| crystal | case | theory | remark | log10 of the net rate per site in s⁻¹ at 150 °C, ignoring competing reactions | log10 of the net rate per site in s⁻¹ at 250 °C, ignoring competing reactions | log10 of the net rate per site in s⁻¹ at 350 °C, ignoring competing reactions |
|---|---|---|---|---|---|---|
| bare Ru(0001) | reaction Ru(dmbd)(CO)3 → C9H9O3Ru* + H* (by C-H scission; Ru(dmbd)(CO)3 = tricarbonyl(2,3-dimethylbutadiene)ruthenium) at a full inhibitor layer of ethanol (bound by EtOH → C2H5O* + ½ H2; 5.7 per nm²), less one molecule per cell,, 1.57 nm² cell, gas at 10 Pa | transition-state theory on optB88-vdW//r²SCAN+rVV10 | not checked against measurements; an unconfirmed saddle; assumes that the H is carried off; the inhibitors move aside, over an unknown barrier; with estimated vibrations | -14.3 | -12.1 | -10.6 |